When a Co-for-La substitution (CoLa) in hexagonal La₂O₃ (P3̄m1) (charge -2, spin 1, about C1 symmetry, nucleus: La with 7 O at 2.37 to 2.71 Å and 1 Co at 3.10 Å, 3.1 Å from the atom with the most spin) is calculated with PBEsol on HSE06 geometries, the ∫(ρ↑ − ρ↓) dV over the atom's Voronoi cell is -0.017 electrons.
When gaseous WO2(OOH)Cl is calculated with ωB97X-D3(BJ), the magnitude of the dipole moment is 3.07 D.